Calculated properties

r2SCAN predicts that hexagonal P2SV3 (P6_3/mmc) has a maximum local moment m_max of 1.39 Bohr magnetons, a μ_0M of 0.00 T, a magnitude of the spin polarization at the Fermi level of 0.00 % and an energy of the lowest non-ferromagnetic order relative to the ferromagnetic state of -84 meV per magnetic atom.